transition-state theory on r2SCAN+rVV10 gives the reaction Ru(tmm)(CO)3 → Ru(tmm)(CO)2* + CO (Ru(tmm)(CO)3 = tricarbonyl(trimethylenemethane)ruthenium) at a full inhibitor layer of (dimethylamino)dimethyl(3,3,3-trifluoropropyl)silane (bound by SiMe2(C2H4CF3)(NMe2) + H* → SiC5H10F3* + C2H7N; 0.7 per nm²) on methylated amorphous SiO2 (a model of SiOCH), with 2.8 Si-CH3 and 1.4 OH per nm² (1.45 nm² cell, gas at 10 Pa) (remark: not checked against measurements; one patch of a glass that a learned potential made; the slab may have a lower form; with estimated vibrations) a decadic logarithm of the rate constant for release of the gaseous product from the surface in s⁻¹ at 250 °C of 12.5 and a base-10 logarithm of the reactive sticking coefficient, 250 °C of -18.5.